Calculated properties

gas-phase reaction Rh(C5Me5)(chd) → Rh(C5Me5) + chd, chd: 1,3-cyclohexadiene by r²SCAN-D4//PBE0-D3(BJ) (remark: not checked against measurements) -> bond dissociation enthalpy at 298 K 359.2 kJ/mol